orthorhombic CaLaIrZn in Amm2, no. 38, -0.75% uniaxial strain along [001] by r2SCAN+SOC → density of states N(E) averaged over approximately E_F ± 0.2 eV 0.631 states/eV per atom, mean Fermi velocity ⟨v_F⟩ 3.576 10⁵ m/s
tetragonal Na2H4GaO4Cl in P4/nmm, no. 129 by MACE-MPA-0+D3(BJ) (machine-learned potential) → bulk modulus 30 GPa
MgTiGe2O7 in C2 by DFT-PBEsol → formation enthalpy -2.3 eV atom⁻¹
trigonal Zr3NbAl2C2 in P3m1, no. 156, +2% biaxial strain in the (0001) plane by MN12-SX → density of states N(E) averaged over approximately E_F ± 0.2 eV 0.251 states/eV per atom
Mg4IrAuIn2 in P-6m2 by PET-MAD-S 1.6 (machine-learned potential) → formation enthalpy -0.4 eV atom⁻¹
Ge5Si4C in Imm2, -0.5% biaxial strain in the (001) plane by WC → computed bandgap 0.0 eV
Ba3Au2Zn2P4 in P-3m1, -3% biaxial strain in the (0001) plane, other dimensions held by DFT-r2SCAN → density of states N(E) averaged over approximately E_F ± 0.4 eV 0.179 states/eV per atom, average in-plane stress (σ_xx + σ_yy)/2 (tensile > 0) -5.501 GPa
monoclinic NiIr2Se4 in C2/m, no. 12 by DFT (LDA) → density of states N(E) averaged over approximately E_F ± 0.2 eV 0.752 states/eV per atom
tetragonal NaCaIrH6 in P4/nmm, no. 129, +1.6% biaxial strain in the (001) plane by BLYP → computed bandgap 3.4 eV
hexagonal NaInAsH in P6_3mc, no. 186 by PET-MAD-S 1.6 (machine-learned potential) → formation enthalpy -0.4 eV atom⁻¹
tetragonal Ti2CoPt2CuAl2 in P-4m2, no. 115, +4.5% shear strain between [001] and [100] by PBEsol+DMFT (remark: not the ground state) → computed bandgap 0.0 eV
Bi-IV in Cmce, -0.75% biaxial strain in the (010) plane by DFT-HSE06 → density of states N(E) averaged over approximately E_F ± 0.2 eV 0.438 states/eV per atom, E(ε) − E(0) 0.931 meV/atom, average in-plane stress (σ_xx + σ_yy)/2 (tensile > 0) -0.620 GPa
trigonal Li2ThBi2 in P-3m1, no. 164 by DFT-HSE06 → computed direct gap E_g,dir 1.313 eV, hole eff. mass (directional harmonic avg.) 0.220 m₀
hexagonal Nb2Mn3Au in P6_3/mmc, no. 194 by PET-OMat-S (machine-learned potential) → G_Hill 68.61 GPa, Young's modulus E in the Hill approximation 182.6 GPa, C11 277.1 GPa, C12 148.3 GPa, C13 118.3 GPa, C33 290.3 GPa
hexagonal BaPt2Si in P6_3/mmc, no. 194 by HISS → density of states N(E) averaged over approximately E_F ± 0.2 eV 0.408 states/eV per atom
trigonal ZrTiVN3 in P3m1, no. 156 by DFT (LDA) → density of states N(E) averaged over approximately E_F ± 0.2 eV 0.532 states/eV per atom
rhombohedral Sc6TeO12 in R-3, no. 148 by DFT (LDA) (remark: doubtful: it includes the strain energy of another functional's geometry) → formation enthalpy -3.5 eV atom⁻¹
trigonal Fe2Pt in P-3m1, no. 164 by PBEsol+SOC → density of states N(E) averaged over approximately E_F ± 0.2 eV 1.208 states/eV per atom, highest spin moment of any atom 2.793 μB, largest absolute orbital contribution to an atom's magnetic moment 0.099 μB
monoclinic HfAl2F8 in C2/m, no. 12, +1% biaxial strain in the (010) plane by SevenNet-0 (machine-learned potential) → volume 14 Å^3/atom
triclinic NaAgTa2N4 in P1, no. 1, at 4 GPa by DFT-r2SCAN → longest center-to-vertex distance in the Na coordination polyhedron 2.373 angstrom, dilatation ΔV/V -3.754 %
triclinic Ag2CdSiSTe3 in P1, no. 1, P1 order with 50% unlike pairs by DFT-PBEsol (remark: doubtful: the gap is so narrow that the bands may be inverted) → hole eff. mass (directional harmonic avg.) 0.322 m₀
tetragonal Au2CuGa in P4/mmm, no. 123 by DFT-PBEsol → bulk modulus 150 GPa
orthorhombic Hf3Co6B3Si2Ge in Fmm2, no. 42, -0.75% biaxial strain in the (001) plane by DFT-HSE06 → computed bandgap 0.0 eV
monoclinic Li2CdGeSe3Te in Cm, no. 8 by PET-MAD-S 1.6 (machine-learned potential) → volume 26 Å^3/atom